DFT results

1. unsupported 2-cation-layer (111) slab cleaved from ferroelectric o-Hf₀.₅Zr₀.₅O₂ (Pca21), polar axis [001], Hf planes alternating with Zr planes, O → 2 F substitution at a coverage of 4 per 45 Å² on each surface: r2SCAN+rVV10 (remark: not checked against measurements; it may have no barrier to the lower form; only metastable) difference in vacuum energy level, positively poled face minus negatively poled face -0.43 eV, ionization potential change ΔI compared with the bare slab (bulk valence band top to vacuum level, both faces averaged) 2.71 eV
2. unsupported 8-cation-layer (101) slab cleaved from ferroelectric o-ZrO₂ (Pca21), polar axis along c, under -3% biaxial strain, 1 OH⁻ adsorbed on the positive surface and 1 H⁺ on the negative surface per 35 Å² cell: r2SCAN on r2SCAN+rVV10 geometries (remark: not checked against measurements; sensitive to the arrangement of H) difference in vacuum energy level, positively poled face minus negatively poled face -0.06 eV
3. a free-standing (101) film of 12 cation layers cut from polar orthorhombic (Pca21) HfO2, polar axis c, with 3 H2O taken up on each face and 1 × (H⁺ taken off on the positive face and H⁺ added on the negative face) per 36 Å² cell: PBEsol on r2SCAN+rVV10 geometries (remark: not checked against measurements; some molecules are loosely bound and turn easily; sensitive to the arrangement of H) difference in vacuum energy level, positively poled face minus negatively poled face 1.04 eV